Calculated properties

Ag2Au4InMg4Pb (P2/m, no. 10); PET-OMat-S (machine-learned potential); Voigt–Reuss–Hill shear modulus: 16.72 GPa; VRH-averaged elastic modulus E: 46.15 GPa; Poisson's ratio (Hill): 0.380; longitudinal sound velocity vl (polycrystalline): 2.938 km s⁻¹; shear sound speed (polycrystalline): 1.292 km s⁻¹; ΘD (elastic): 160.9 K
Cu5Mo (P-62m, no. 189), at the lattice parameters of MoNi5; PBEsol; average nearest-neighbor distance: 2.480 Å; average distance from the Cu site to its 12 nearest neighbors: 2.499 Å